| Crystal | Symmetry | Case | Theory | Remark | Equilibrium activation energy Q for diffusion via Si vacancies in the Ti-rich limit, measured from its lowest-energy site [eV] | Q (V_Si mechanism, equilibrium, Si-rich, from the most stable site) [eV] |
|---|---|---|---|---|---|---|
| titanium monosilicide (TiSi) | Pnma, no. 62 | Ga impurity, chemical potentials bounded by the elemental phases or spontaneous vacancy formation, competing compounds not considered | optB86b-vdW on r2SCAN geometries | the same calculation in r2SCAN missed its lab check | 4.06 | 5.60 |